Formula & Symmetry & Case & Theory & Remark & Result \\
\hline
gas-phase reaction SiHCl$_{3}$ + HCOOH → SiHCl$_{2}$OCHO + HCl & - & - & CCSD(T)//ωB97X-D3(BJ) & the same calculation in ωB97M-V missed its lab check on activation energies & activation enthalpy at 298 K (from separated reactants, singlet path) 69.9 kJ/mol \\
V_O with added F near the a-Al$_{2}$O$_{3}$/a-In$_{3}$GaZn$_{2}$O$_{8}$ interface & - & 0.4 Å into the amorphous In3GaZn2O8 from interface 1 & HISS & one site in one model; a lower structure may be missing; not checked against measurements & binding energy (positive if bound) relative to a free F atom (Fermi level at the VBM of amorphous In3GaZn2O8) 1.91 eV; binding energy (positive if bound) relative to a free F atom (Fermi level at mid-gap of amorphous In3GaZn2O8) 3.50 eV; binding energy (positive if bound) relative to a free F atom (Fermi level at the CBM of amorphous In3GaZn2O8) 5.10 eV \\
TiBr$_{4}$* + AlH$_{2}$* -> AlH$_{2}$Br* + TiBr$_{3}$* on Al-terminated Al$_{3}$Ti (110) & - & - & RPBE//rev-vdW-DF2 & this method puts whole depositions too far uphill; the program warned about an electronic state & reaction energy (each species adsorbed separately) -0.26 eV \\
Rh & Fm$\bar{3}$m & freestanding 0.83-nm-diameter nanowire oriented along the [100] direction, 15 atoms per repeat & r²SCAN & magnetic here, unlike the bulk, perhaps spuriously & mean change in bond length on relaxing from the ideal cut -1.6 %; largest distance between nuclei across the wire 7.8 Å \\
amorphous InGaZnO4 (cooled at 270 K/ps) & - & hydroxyl's H at interstitial H (charge +1) & LAK on r2SCAN geometries & such values missed their lab check, which had only other elements; a learned potential made the glass; some sites include a lasting rearrangement of the glass & size of the quadrupole coupling C_Q of ²H (mean over 32 sites) 0.245 MHz; size of the quadrupole coupling C_Q of ²H (lowest of 32 sites) 0.124 MHz; size of the quadrupole coupling C_Q of ²H (highest of 32 sites) 0.307 MHz; scatter (1σ) of the size of the quadrupole coupling C_Q of ²H (over 32 sites) 0.051 MHz; size of the quadrupole coupling C_Q of ²H (mean over the 6 sites where its O is bonded to 2 In and 1 Zn) 0.252 MHz; size of the quadrupole coupling C_Q of ²H (mean over the 4 sites where its O is bonded to 1 In and 1 Ga) 0.237 MHz \\
first transition state in the aqueous cleavage of the Si-Si bond of Si(SiH3)F2-SiH3 (a cluster model of silicon) by HCl & - & 3 further explicit waters, etchant at 1 mol/L, its parts already together, associative path; at this point: Si-Cl forms and H transfer & B3LYP-D4/C-PCM & - & Si-Si distance (bond to the leaving group) 2.348 Å; magnitude of the imaginary frequency 296 cm-1; Si-Cl distance (forming bond) 2.910 Å; angle between the forming bond and the bond to the leaving group 76 degrees \\
Si(001)-(2×1):H surface, apart from the reacting sites & - & reaction GeCl2(g) → GeCl2* (addition to dangling bonds; the Ge atom bridges the two sites) at the two atoms of one dimer (bare Si and bare Si), 2.36 nm² cell & HSE06-D3(BJ)//r2SCAN+rVV10 with a ωB97M-V cluster correction & not checked against measurements & reaction energy (from the separated reactants to the product) -1.65 eV \\
Ta substituting for Al at the Σ5 (310)[001] symmetric tilt grain boundary in NiAl with the CsCl structure & - & one solute atom per 0.78 nm² & RPBE & not checked against measurements & segregation energy from a substitutional site in bulk NiAl (negative if bound) (most stable site) -0.40 eV \\
α-Al$_{2}$O$_{3}$ & - & N–N complex (N$_{\mathrm{O}}$–N$_{\mathrm{O}}$), charge 0, C1 symmetry & HSE06 at r2SCAN's lattice & - & bond length N-N (at the defect) 1.653 Å \\
methylated amorphous SiO$_{2}$ with 2.8 Si-CH$_{3}$/nm² and 1.4 OH/nm² (model of SiOCH) & - & reaction O-H* + SiMe2(NMe2)2 → O-SiMe2(NMe2)* + HNMe2 (SiMe2(NMe2)2 = bis(dimethylamino)dimethylsilane), 1.45 nm² cell & HSE06-D3(BJ)//r2SCAN+rVV10 & r2SCAN+rVV10 missed its lab check on barriers; one patch of a glass that a learned potential made; the slab may have a lower form & activation barrier (from the adsorbed state) 0.60 eV; transition-state energy (relative to the separated reactants) -0.35 eV \\
CH$_{4}$* dissociation to CH$_{3}$* + H* at the (110) surface of molybdenum & - & - & optB88-vdW//rev-vdW-DF2 & not checked against measurements & reaction energy (each species adsorbed separately) -0.68 eV \\
gaseous Zn(EtCp)2 & - & name: bis(ethylcyclopentadienyl)zinc & ωB97M-V//ωB97X-D3(BJ) & not checked against measurements & vertical ionization energy 7.38 eV; adiabatic ionization energy 7.02 eV; adiabatic electron affinity (the anion is rearranged) 0.38 eV; anion vertical detachment energy (the anion is rearranged) 1.88 eV \\
tetragonal P4mm BaTiO$_{3}$(001) slab between two Co-terminated CoAl(001) contacts held at the same potential & - & 17 cation planes thick, ending in BaO, CsCl-type CoAl strained to fit the film, abrupt single-domain model, planes counted from the interface that the polarization points away from & r2SCAN+rVV10 & not checked against measurements & mean cation Bader charge in cation plane 1 1.43 e; mean cation Bader charge in cation plane 2 2.29 e; mean cation Bader charge in cation plane 3 1.56 e; mean cation Bader charge in cation plane 4 2.30 e; mean cation Bader charge in cation plane 5 1.56 e; mean cation Bader charge in cation plane 6 2.30 e \\
B$_{2}$H$_{6}$ on a-Si$_{3}$N$_{4}$ with 4.3 NH$_{2}$ and 4.3 NH per nm² & - & coverage 0.86 per nm², intact & HSE06-D3//r2SCAN+rVV10 & not checked against measurements; one small patch, and a learned potential made the glass; the surface is metastable, as it has a lower form; at best metastable, as a reacted form is lower in r2SCAN+rVV10 & adsorption energy (negative if bound) -0.45 eV \\
hcp Ru(0001)/7 S atoms per nm²/hcp Ru(0001) junction & - & listed from the bottom up, close-packed rows parallel & r²SCAN & an idealized interface; a lower structure may exist & net Bader charge per area of the S -3.8 e/nm² \\
HMe-amd adsorbed on Si-terminated CoSi2(111) & - & HMe-amd: N,N'-dimethylacetamidine & RPBE//rev-vdW-DF2 & the same calculation in rev-vdW-DF2 missed its lab check & adsorption energy (negative if bound) -0.54 eV; formation energy (against CH4(g), NH3(g) and H2(g)) 4.79 eV \\
m-HfO$_{2}$ (P21/c) with Ce on 12.5% of cation sites, layered dopant ordering in contiguous cation planes normal to the polar-phase c axis & - & stress-free, Hf28Ce4O64 cell & r2SCAN+rVV10 & - & shortest edge of the pseudocubic cell 5.140 Å; middle edge of the pseudocubic cell 5.241 Å; longest edge of the pseudocubic cell 5.301 Å \\
the gas-phase dissociation HfOBr2⁺ → HfOBr⁺ + Br & - & - & ωB97M-V//ωB97X-D3(BJ) & not checked against measurements & dissociation energy at 0 K 1.68 eV \\
the sublimation 1/2 Hf2(NMe2)8(s) → HfC8H24N4(g) & - & molecular crystal, space group C2/c, 2 formula units per primitive cell & rev-vdW-DF2 & this method missed its lab check on differences between like compounds; this functional's sublimation energies depend on the pseudopotentials & static sublimation energy (no vibrations) 104.5 kJ/mol; sublimation enthalpy at 298 K 97.7 kJ/mol \\
Si$_{3}$H$_{8}$(ads) → SiH$_{3}$SiH$_{2}$SiH$_{2}$(ads) + H(ads) on Si-terminated C54-phase TiSi$_{2}$(111) & - & - & optB88-vdW//rev-vdW-DF2 & not checked against measurements & reaction energy (each species adsorbed separately) -0.34 eV \\
thermal ALD of IrAl on Al/Ir-terminated IrAl(110) from IrF6, then Al(CH3)3, then H2 & - & doses: 10 Pa for 2 s then 100 Pa for 10 s then 100 Pa for 10 s, with 5 s purges & a mean-field microkinetic model on optB88-vdW//rev-vdW-DF2 (worse than guessing on published processes) & this model missed its lab check; some by-products' volatility is assumed; saturation is unsure, as dense layers rebuild the surface; self-limited growth; the amount may depend on the film's assumed reach; the cycles swing, perhaps falsely, and their mean is taken & net Al growth per cycle (400 °C) 3.0 atoms/nm²; net Ir growth per cycle (400 °C) 3.7 atoms/nm² \\
the gas-phase dissociative ionization e⁻ + BCl2(NH3) → BCl(NH3) + Cl⁺ + 2 e⁻ & - & - & r2SCAN-D4//ωB97X-D3(BJ) & not checked against measurements & thermochemical threshold energy at 0 K 17.67 eV \\
polar Pca2₁ ZrO$_{2}$ containing Ca on 3.12% of cation sites together with compensating O-site vacancies on 1.56% of O sites & - & (001) film at 0% biaxial strain, one quasi-random Zr31CaO63 cell, uniform polarization reversal with the polar and spacer layers swapping roles & r2SCAN+rVV10 & - & volume per cation site (at the transition state) 34.12 Å³; calculated band gap (at the transition state) 4.19 eV \\
free-standing (101) slab of polar orthorhombic (Pca21) Hf$_{0.5}$Zr$_{0.5}$O$_{2}$ with 8 cation layers & - & polar axis c, Hf and Zr in alternate planes, with 2 × (OH⁻ added on the positive face and H⁺ added on the negative face) per 37 Å² cell & r2SCAN+rVV10 & not checked against measurements; it may have no barrier to the lower form; only metastable & effective coordination number in cation layer 7 (counted from the polarization's positive face) 6.1; effective coordination number in cation layer 8 (counted from the polarization's positive face) 4.8 \\